{"formula": "Cu2Au6Ge", "sg": "C2/m", "xc": "DFT-r2SCAN", "Cu-site Vzz [×10²¹ V/m²]": 1.40, "EFG asymmetry parameter η at the Cu site": 0.15, "size of the Cu NMR quadrupolar coupling CQ [MHz]": 7.43, "highest NQR transition frequency for Cu [MHz]": 3.73, "Ge-site Vzz [×10²¹ V/m²]": 2.93, "EFG asymmetry parameter η at the Ge site": 0.75}
{"formula": "Ba3CaOs2O9", "sg": "P-3m1", "xc": "DFT-r2SCAN", "average electron effective mass [mₑ]": 1.80}
{"formula": "Am₂CeO₄", "sg": "Pbam", "xc": "r2SCAN+U", "μ_Ce [μB]": 0.89, "μ_Am [μB]": 5.70}
{"formula": "IrNiSrGe₂", "sg": "I-4m2", "xc": "DFT-r2SCAN", "ΔHf [eV/atom]": -0.59}
{"formula": "Sr2MgWO6", "sg": "C2/m", "xc": "DFT-r2SCAN", "average net Bader charge per Sr atom [e]": 1.64, "average net Bader charge per Mg atom [e]": 1.76, "average net Bader charge per W atom [e]": 3.13, "average net Bader charge per O atom [e]": -1.36}
{"formula": "Al₂Pd₈Fe", "sg": "C2/m", "xc": "DFT-r2SCAN", "d(log moment)/d(log volume)": 0.15, "bulk modulus B [GPa]": 171}
{"formula": "Hf₃Ba₄S₁₀", "sg": "I4/mmm", "xc": "r2SCAN+rVV10", "me* (∥ ab) [mₑ]": 0.19}
{"formula": "C32H28Co3N6O10", "sg": "P-1", "xc": "r2SCAN+rVV10", "magnetization M [μB per atom]": 0.04}